Calculated properties

Pd2Al3 in P-3m1, free-standing 0.58 nm diameter [2-1-10] nanowire, 7 atoms per repeat, as Al4Pd3 by r2SCAN -> density of states at the Fermi level 0.572 states/(eV atom)
gaseous SnMe3(SiMe3), name: trimethyl(trimethylsilyl)tin by binary-encounter-Bethe (BEB) theory on Hartree-Fock orbitals with an ωB97M-V threshold (remark: this method missed its lab check) -> peak total electron-impact ionization cross section 25.1 Å²
amorphous InGaZnO_x (In/Ga/Zn molar ratio 2/1/2), Zn atom (neighbours O at 1.85, 1.94, 2.02 and 2.04 Å; nearest metal Zn at 2.84 Å; 2.36 Å from the defect) at an O vacancy (charge +2; the missing O was bonded to 1 In, 1 Ga and 2 Zn; nearest metals Ga at 2.1 Å, Zn at 2.4 Å, In at 2.6 Å, Zn at 2.8 Å and In at 3.1 Å) by HSE06 on r2SCAN geometries (remark: such values missed their lab check; a learned potential made the glass; includes a lasting rearrangement of the glass) -> quadrupole coupling C_Q of ⁶⁷Zn -30.8 MHz, field-gradient asymmetry η 0.66
Cu(dmap)2 adsorbed on Al/Cu-terminated θ-CuAl2(101), dmap: 1-dimethylamino-2-propoxide by RPBE//rev-vdW-DF2 (remark: the same calculation in rev-vdW-DF2 missed its lab check on binding energies; a bond is so stretched that an adsorbate may be little more than its pieces; some starts fell apart, so it may be short-lived) -> harmonic free energy of adsorption at 10 Pa (200 °C) -0.92 eV, harmonic free energy of adsorption at 10 Pa (300 °C) -0.63 eV, harmonic free energy of adsorption at 10 Pa (400 °C) -0.35 eV
GaSb, migration of the B(Ga)–V(Ga) pair, path: the lowest for long-range travel, charge -3 by HSE06 (remark: not checked against measurements) -> migration barrier 2.75 eV, migration volume (positive if pressure raises the barrier) 0.0 Å³, slope of the migration barrier with tensile biaxial strain in the (001) plane (minimum over orientations) -47 meV/%, slope of the migration barrier with tensile biaxial strain in the (001) plane (maximum over orientations) 51 meV/%, slope of the migration barrier with tensile strain under uniaxial stress along [110] (minimum over orientations) -33 meV/%, slope of the migration barrier with tensile strain under uniaxial stress along [110] (maximum over orientations) 77 meV/%
polar orthorhombic (Pca21) Hf0.5Zr0.5O2 with Sr on 6.25% of the cation sites and compensating vacancies on 3.12% of the O sites, epitaxially strained to the (001) plane of the polar phase at -2% biaxial strain, in its own lowest-energy orientation, single Hf15Zr15Sr2O62 SQS by r2SCAN+rVV10 -> volume per cation site 33.86 Å³, mean in-plane stress (positive if tensile) -1.3 GPa
zircon-type HfSiO4, Cu-for-Hf substitution (CuHf), charge +1, spin 2, about C1 symmetry, nucleus: O with 1 Si at 1.64 Å, 1 Cu at 1.93 Å and 1 Hf at 2.16 Å, 1.93 Å from the atom with the most spin by HSE06 (remark: a lower, rearranged state exists) -> net p spin on the atom (in its PAW sphere) 0.274 electrons
amorphous InGaZnO_x (In/Ga/Zn molar ratio 4/1/1), In atom (with a share of the trapped electrons; neighbours O at 2.10, 2.17, 2.24 and 2.29 Å; nearest metal In at 2.92 Å; 1.67 Å from the defect) at an O vacancy with one H 4.1 Å away (charge -1; as H on metal; the missing O was bonded to 3 In and 1 Ga; the metals nearest to the vacant site are In at 1.6 Å, In at 1.7 Å, In at 2.5 Å, In at 3.3 Å and In at 3.4 Å) by r2SCAN (remark: not checked against measurements; a learned potential made the glass; it may ionize in a larger cell; metals trap two of the electrons, and in HSE06 such forms are almost never as stable as charge +1; without the cell's charged background, about 0.2 eV higher per unit of positive charge; with the core hole its sign may differ) -> initial-state In 1s binding-energy shift (relative to its element's mean in the defect-free film) 0.08 eV, initial-state In 1s binding-energy shift (relative to the same atom without the defect) 0.31 eV
amorphous InGaZnO4 cooled from the melt at 3 K/ps, Zn atom (bonded to 4 O; 2.72 Å from the defect) at an O vacancy with one H 3.7 Å away (charge -1; as H on metal; the missing O was bonded to 1 In, 1 Ga and 2 Zn; the metals nearest to the vacant site are Ga at 1.2 Å, Ga at 1.7 Å, Ga at 2.8 Å, Zn at 3.0 Å and In at 3.3 Å) by LAK on r2SCAN geometries (remark: such values missed their lab check; a learned potential made the glass; it may ionize in a larger cell; metals trap two of the electrons, and in HSE06 such forms are almost never as stable as charge +1; the sign means little, as η is near 1) -> quadrupole coupling C_Q of ⁶⁷Zn 19.8 MHz
NH2* on m-ZrO2(001) fluorinated with 7.5 bridging F per nm², molecular adsorbate, areal density 0.93 nm⁻² by r2SCAN+rVV10 -> net Bader charge on the adsorbate 0.06 e, vacuum level shift on adsorption -0.68 eV, magnitude of the adsorbate's Hirshfeld spin moment 0.92 μB
clean (0001) surface of ruthenium, C atom (bonded to H and 2 C, and to 2 Ru of the surface) of intact adsorbed Mo(C6H6)2, 0.99 nm⁻² coverage by r2SCAN ΔSCF on r2SCAN+rVV10 geometries (remark: its lab check passed, but had no case like this; partly dissociated, with a bond stretched by over 18%; at best metastable, as a reacted form is lower) -> core-level C 1s binding energy (from the Fermi level, calibrated to one measured line) 284.67 eV
Si etch reaction in which HF2⁻(aq) accompanied by NH4⁺(aq) cleaves the Si-Si bond of the model cluster SiH2(OH)-SiH3, 3 additional explicit solvent waters, etchant standard state 1 mol/L, etchant pieces together from the start, second alternative route, associative by DLPNO-CCSD(T)/CBS//B3LYP-D4 plus ωB97M-V/SMD solvation (remark: this method missed its lab check) -> Gibbs energy barrier at 25 °C (largest rise from the reactants or any minimum reached first) 83.1 kJ/mol